Calculated properties

compound; symmetry; theory; elastic constant C44 [GPa]; Poisson's ratio (Hill average)
Mg3Lu; Pm-3m; GGA-PBEsol; 41.74; 0.335